## gas-phase dissociative ionization e⁻ + SiBr(NMe2)2 → SiBr(NMe2) + NMe2⁺ (rearranged) + 2 e⁻
r²SCAN-D4//ωB97X-D3(BJ) results
remark: not checked against measurements
0 K thermochemical threshold energy: 7.97 eV

## argutite (germanium(IV) oxide), molybdenum-on-germanium substitution (Mo_Ge), net spin moment: 2 μB for charge 0, 3 μB for charge -1
HSE06 results
remark: such barriers missed their lab check, and real ones can be far lower
classical electron trapping barrier from configuration-coordinate potential energy curves, defect charge 0 before capture: 0.18 eV
electron capture barrier from Marcus theory (initial charge state 0): 0.18 eV
classical hole-capture energy barrier from the crossing of the configuration-coordinate curves, initial charge -1: 2.42 eV
Marcus barrier for hole capture in charge state -1: 2.31 eV

## HfZrO4 [Pc], Si on Hf's site, net spin 1 μB at charge -1 and 0 μB at charge -2
r2SCAN results
remark: a lower electronic state was found; such barriers missed their lab check, and real ones can be far lower
classical electron trapping barrier from configuration-coordinate potential energy curves, defect charge -1 before capture: 0.15 eV
electron capture barrier from Marcus theory (initial charge state -1): 0.16 eV

## a-SiOₓ (x = 1.75, Si40O70 model), reaction Si-O + HBr → Si-Br + H-O of one molecule with one Si-O bond, one representative site, d(Si–O) = 1.63 Å, ∠Si–O–Si = 137°, attacked Si bound to 4 O, leaving O to 2 Si
PBE0-D3(BJ) on r²SCAN+rVV10 geometries results
remark: not checked against measurements; the glass is a bond-switching model
encounter complex energy relative to the infinitely separated molecule and glass: -0.16 eV